Simulation summary

* AlBe2F8Rb [R-3m, no. 166]: DFT-r2SCAN hole mass (in the ab plane) 11 m_e, hole mass (along c) 5.8 m_e
* K2AuAs [Cmcm]: r2SCAN+rVV10 hole mass (along b) 1.6 m_e, hole mass (along c) 2.2 m_e, hole mass (along a) 6.3 m_e
* F2H2NP [P2_1/c, no. 14]: r2SCAN+rVV10 hole mass (at 2° from a) 1.3 m_e, hole mass (along b) 2.8 m_e, hole mass (at 2° from the normal to the ab plane) 5.5 m_e
* C9H12O3 [P-1, no. 2]: r2SCAN+rVV10 hole mass (at 3° from [1−10]) 2.6 m_e, hole mass (at 10° from c) 7.8 m_e
* C13H13CuN3O3 [P2_1, no. 4]: r2SCAN+rVV10 hole mass (along a) 1.8 m_e, hole mass (along b) 2.6 m_e
* AsO4Pd [C2/c, no. 15]: DFT-r2SCAN hole mass (at 6° from [10−1]) 2.1 m_e, hole mass (at 7° from [101]) 7.3 m_e, hole mass (along b) 10 m_e
* F4GaK [Pnma, no. 62]: DFT-r2SCAN hole mass (along c) 3.5 m_e, hole mass (along a) 22 m_e, hole mass (along b) 47 m_e
* BaP2Sn [I-42d, no. 122]: r2SCAN+rVV10 hole mass (in the ab plane) 0.68 m_e, hole mass (along c) 0.24 m_e
* B2H6Mg [P1, no. 1]: DFT-r2SCAN hole mass (at 8° from c) 25 m_e
* C9H8N4O2S [P-1, no. 2]: r2SCAN+rVV10 hole mass (at 3° from the normal to the bc plane) 8.6 m_e, hole mass (along b) 13 m_e
* I6InRb2Tm [R-3, no. 148]: r2SCAN+rVV10 hole mass (in the ab plane) 1.4 m_e, hole mass (along c) 1.3 m_e
* FeLi5O8Si2 [C2, no. 5]: r2SCAN+U hole mass (at 19° from [10−1]) 4.8 m_e, hole mass (along b) 5.6 m_e
* NaMnGe2Cl8 [P-1]: r2SCAN+U+rVV10 hole mass (at 7° from b) 1.1 m_e, hole mass (at 10° from the normal to the bc plane) 3.9 m_e, hole mass (at 12° from c) 7.2 m_e
* BaI6U [Cc, no. 9]: r2SCAN+rVV10 hole mass (at 17° from the normal to the bc plane) 22 m_e, hole mass (at 17° from c) 42 m_e
* Br4Cu3Li [I-42m, no. 121]: DFT-r2SCAN hole mass (in the ab plane) 1.8 m_e, hole mass (along c) 1.9 m_e
* F6HfNi [R-3, no. 148]: r2SCAN+U hole mass (in the ab plane) 25 m_e, hole mass (along c) 13 m_e